LAK predicts that CoPtW₂ (No. 47) (remark: doubtful: it includes the strain energy of another functional's geometry) has a formation energy of 0.06 eV per atom.
r2SCAN meta-GGA predicts that wurtzite lithium bromide has an electron effective mass of 0.41 electron masses.